DFT results

r2SCAN with HSE06 band edges run on titanite-type CaGe2O5 [C2/c, #15], Sb_Ge center, 4a site, fractional coordinates 0, 0, 0, growth limit where the defect forms most readily finished: defect formation energy of the +1 charge state for E_F at the valence band edge = -2.65 eV, defect formation energy of the -1 charge state for E_F at the valence band edge = 5.69 eV
r2SCAN with HSE06 band edges run on BaMgO2 [P4/nmm, #129], Cl_O center, 2c site (0.25, 0.25, 0.66), most favorable growth conditions for this defect (remark: further charges may be stable) finished: defect formation energy of the +1 charge state for E_F at the valence band edge = -1.85 eV
r2SCAN with HSE06 band edges run on scheelite-type O4VY, Tm_Y center, optimal growth conditions for forming the defect finished: defect formation energy of the 0 charge state for E_F at the valence band edge = 0.25 eV
r2SCAN with HSE06 band edges run on Ca2O10Si2SnTi [P-1, #2], Al_Ti center, optimal growth conditions for forming the defect finished: defect formation energy of the 0 charge state for E_F at the valence band edge = 1.37 eV
r2SCAN with HSE06 band edges run on chalcopyrite BCuSe2, Mg_Cu center, optimal growth conditions for forming the defect finished: defect formation energy of the -1 charge state for E_F at the valence band edge = 4.42 eV
r2SCAN with HSE06 band edges run on La2MgTiO6 [P21/c], Mn on Mg's site, in the growth that favours it most (remark: further charges may be stable) finished: defect formation energy of the 0 charge state for E_F at the valence band edge = 0.07 eV
r2SCAN+rVV10 with HSE06 band edges run on AsKLi2Se4 [I-42m, #121], Mn_Li center, optimal growth conditions for forming the defect (remark: further charges may be stable) finished: defect formation energy of the +2 charge state for E_F at the valence band edge = -0.15 eV, defect formation energy of the +1 charge state for E_F at the valence band edge = -0.34 eV, defect formation energy of the 0 charge state for E_F at the valence band edge = 1.32 eV
r2SCAN with HSE06 band edges run on Ge3O4 [P4_2/mbc, #135], S_O center, 8g site at (0.33, 0.83, 0.25), under growth conditions most favorable to the defect (remark: further charges may be stable) finished: defect formation energy of the +1 charge state for E_F at the valence band edge = 0.77 eV